Calculated properties

Hf4C2GeZn (P-6m2, no. 187) / HISS / density of states within about 0.2 eV of the Fermi level 0.285 states/eV per atom